Computed values

formula	symmetry	system	functional	calculated Eg (direct) [eV]
caesium hexafluorobromate	R-3m, rhombohedral	(11-20) slab, 11.5 Å film	PBEsol+D3	3.566
BiAlO3	-	(100) film, about 8 Å thick (on the ordered crystal's own axes)	hybrid DFT (HSE06)	3.628